First-principles data

When Ta2ZrC3 in P-3m1, no. 164 is calculated with DFT (r2SCAN), the average volume per atom is 11.7 Å³ per atom. We ran DFT (PBE) on a (11-20) thin film of HgCdTe2 (film thickness ~9 Å, {110}-oriented with respect to the parent cubic axes, S in place of the outermost Te) and found that its ionization energy is 5.40 eV. We ran DFT (PBE) on AuCsO in Cmcm, no. 63 (remark: doubtful: it includes the strain energy of another functional's geometry) and found that its ΔEf is -0.82 eV atom⁻¹. We ran DFT (PBE) on NbYO4 in P2/c, no. 13 and found that its conduction-band effective mass is 1.98 mₑ. When the (11-20) facet of Cd2SeTe in P3m1, no. 156 (9.1 Å slab) is calculated with DFT (PBE), the surface energy γ is 0.17 J/m^2. We ran PET-OMAD-S (machine-learned potential) on In substituting for Si (site 2 of 2) in SnSi2Ge3 in P3m1 (1 in 8) and found that its energy of substitution is 0.35 eV. When a neutral Ag vacancy in AgCuAl2 in Pmmm (32-atom cell, from the pure elements) is calculated with DFT (PBEsol), the formation enthalpy is 0.29 eV. When AlIn2As3 in P3m1, no. 156 is calculated with MACE-MPA-0 (machine-learned potential), the average volume per atom is 27.4 Å³ per atom. When Al3GaO6 in R3, no. 146 is calculated with DFT (PBEsol) (remark: doubtful: it includes the strain energy of another functional's geometry), the ΔEf is -2.77 eV atom⁻¹. We ran rev-vdW-DF2 on a 2D form of Fe2SSe in P4mm, no. 99 (layer count 2) (remark: doubtful) and found that its density of electronic states g(E) within roughly 0.2 eV on either side of the Fermi level is 0.621 states/eV per atom. We ran DFT (r2SCAN) on Zn2CaP2 in C2/m, no. 12 and found that its unit-cell edge length a is 6.950 Å, its cell parameter along the b axis is 4.013 Å, its unit cell dimension c is 6.813 Å, its ρ is 4.068 g/cm³, its average distance from each atom to its closest neighbor is 2.523 Å and its Ca–neighbour distance averaged over the 6 closest atoms is 2.931 Å. We ran r²SCAN+rVV10 on the (11-20) surface of Y2C electride in R-3m (8.9 Å film) and found that its density of electronic states g(E) within roughly 0.2 eV on either side of the Fermi level is 0.957 states/eV per atom. We ran DFT (PBEsol) on ZnSiP2 in R3m, no. 160 and found that its density of electronic states g(E) within roughly 0.4 eV on either side of the Fermi level is 0.161 states/eV per atom. When the (100) facet of SnNi2Sc2 in P4/mbm, no. 127 (10.5 Å slab) is calculated with DFT (PBEsol), the average distance from each atom to its closest neighbor is 2.559 Å, the vertical distance between the film's topmost and bottommost nuclei is 9.051 Å and the closest atom–atom distance is 2.446 Å. When Ge incorporated on the P sublattice in AlP in I-4m2, no. 119 ((001)-oriented, in-plane biaxial strain of -0.8%, 1 of 27 sites doped) is calculated with DFT (PBE), the unit-cell edge length a is 3.866 Å, the unit cell dimension c is 5.593 Å, the average nearest-neighbor distance at the 4-coordinate dopant site is 2.456 Å and the ΔV_atom/V_atom is 0.673 %. We ran optB86b-vdW on the (11-20) facet of SnCdTe2 in R-3m, no. 166 (8.9 Å slab) (remark: doubtful: it includes the strain energy of another functional's geometry) and found that its surface energy γ is 0.42 J/m^2.